Calculated properties

G0W0 with the Bethe-Salpeter equation (from r²SCAN) gives Ca₃Cd₂O₅ (space group C2/m) a lowest G₀W₀-BSE excitation energy at Q = 0 of 4.13 eV and a calculated excitonic binding energy entering the optical bandgap of 0.27 eV.

G0W0 with the Bethe-Salpeter equation (from r²SCAN) gives HfV₂MoO₁₀ (space group Pmn2₁) a lowest G₀W₀-BSE excitation energy at Q = 0 of 3.05 eV and a calculated excitonic binding energy entering the optical bandgap of 0.78 eV.

G0W0 with the Bethe-Salpeter equation (from r²SCAN) gives ordered K₀.₅Na₀.₅S₂ (space group I-42d) a lowest G₀W₀-BSE excitation energy at Q = 0 of 2.85 eV and a calculated excitonic binding energy entering the optical bandgap of 1.13 eV.

G0W0 with the Bethe-Salpeter equation (from r²SCAN) gives HfSnO3 (space group R-3) a lowest G₀W₀-BSE excitation energy at Q = 0 of 4.65 eV and a calculated excitonic binding energy entering the optical bandgap of 0.61 eV.